First-principles data

Task: estimate the r²SCAN+rVV10 result for an F atom (in F5W; bonded to W; one of 3 alike) of reacted WF6 (split into F5W (on Al) and F (on Al)) on bare Al(111) (coverage 0.91 per nm²) (remark: other products may be lower).
Answer: length of the F–W bond 1.85 angstrom and vertical distance above the highest heavy atom of the adsorbate-free surface 3.1 angstrom

Task: estimate the r²SCAN+rVV10 result for an F atom (bonded to W of the surface; one of 2 alike) of reacted SF6 (split into FS (on W) and 5 × F (on W)) on bare W(110) slab (coverage 0.88 per nm²) (remark: other products may be lower).
Answer: F–W bond length to the surface 1.88 angstrom and vertical distance above the highest heavy atom of the adsorbate-free surface 2.1 angstrom

Task: estimate the r²SCAN+rVV10 result for an F atom (in F5H5HfN3W; bonded to W and Hf) of the adsorbed product of the step Hf-N-H* + WF6 → Hf-N-WF5* + HF (earlier: HfCl4 binds at N-H and loses Cl as HCl, then NH3 replaces the grafted group's Cl with NH2, releasing HCl (three times)) on β-Si3N4(0001) termination carrying 6.0 NH2 + 6.0 NH per nm² (coverage 0.67 per nm²) (remark: the product may have lower forms).
Answer: length of the F–W bond 2.05 angstrom, length of the F–Hf bond 2.26 angstrom and vertical distance above the highest heavy atom of the adsorbate-free surface 2.6 angstrom